First-principles data

Calculations on the (10-1) surface of Ba2Cu2HfS5 (space group C2/m) with r2SCAN meta-GGA yield a surface formation energy of 0.37 J m-2.